DFT results

Q: What does EAM (force field) give for Co₃Cu₃Al₂ in Amm2 (biaxially strained by +1.5% in the (001) plane)?
A: The atomic volume is 12.8 Å3/atom.

Task: estimate the rev-vdW-DF2 result for Hf2N2BrI in Pmm2.
Answer: lattice parameter a 3.631 angstrom, unit cell dimension b 4.103 angstrom, lattice parameter c 9.032 angstrom, theoretical density 7.302 g/cc and ⟨d_NN⟩ 2.364 angstrom